DFT results

Calculations on W₂Mo₂NbCrC₆ (Cm, monoclinic) with r2SCAN yield a V/N of 10.3 Å^3/atom.